Calculated properties

Calculations on the dilute limit of Al doping in TiTaN2 (space group P4/mmm, No. 123) with r2SCAN (remark: it replaces Ta; with a chemical potential of -1.56 eV for the replaced atom) yield a solution energy E_sol (elemental solute reference) of -1.98 eV.
Calculations on Al on Zn's site next to Cl on Te's site in ZnTe (space group F-43m) with HSE06 (remark: Al_Zn–Cl_Te(-2) can rearrange into a lower defect; the host may rearrange around Al_Zn–Cl_Te(-2); Al_Zn–Cl_Te can rearrange into a lower defect; the host may rearrange around Cl_Te(-1)) yield a binding energy of the complex (n-type limit, E_F = E_c, positive if bound) of 0.84 eV.